orthorhombic palladium monogermanide; LDA; enthalpy of formation -0.5 eV per atom
Nb5Ga3 (I4/mcm), (101) surface; r2SCAN; surface energy γ 2.3 J m-2